Simulation summary

GGA-PBE predicts that the (010) surface of Ge₂BiSbTe₅ [Cm] (12.3 Å thin film) has a surface energy σ of 0.11 J/m².

vdW-DF2 gives the (100) surface of AgCuIn4 [I422] (6.9 Å film) (remark: doubtful: it includes the strain energy of another functional's geometry) a surface energy σ of 0.18 J/m².

LDA predicts that the (0001) surface of β-molybdenum disilicide [P6₂22] (13.1 Å thin film) has a surface energy σ of 2.34 J/m².

revPBE gives the (112̄0) surface of NiTeSe [P3m1] (3.7 Å thin film) a surface energy σ of 0.36 J/m².